DFT results

formula  space group  functional  formation energy [eV atom⁻¹]  measured
In4GeTe3Se  Pa-3, #205  r2SCAN+rVV10  -0.4  -
K3TlNbO3F3  P4mm, #99  r2SCAN+rVV10  -2.7  -
K2SiO3  Cmce  r2SCAN  -2.5  K2SiO3 (phase not stated): formation enthalpy -1548.1 kJ/mol (single crystal, 298.15 K, HF solution calorimetry)
CsPtCuC4  Cmme, #67  r2SCAN+rVV10  -0.1  -
Ba4Ag2SiSe  P4/mmm, #123  r2SCAN  -0.7  -
GaAl3O6  P-1, #2  r2SCAN  -3.0  -
TiO2-II  Pbcn, #60  r2SCAN  -3.3  TiO2 (phase not stated): formation enthalpy -939.7 kJ/mol (298.15 K)
Mg2Ge3As2Te  P-4m2  r2SCAN+rVV10  -0.4  -
In2GeTe6  C2/c, #15  r2SCAN+rVV10  -0.1  -
Os3IrAl5Si  P4mm, #99  PBEsol  -0.6  -
Ti7S8  Amm2, #38  PBEsol  -1.5  -
Co16MoO6(TeO4)(TeO6)3(TeO3)3  P1  r2SCAN+U+rVV10  -1.3  -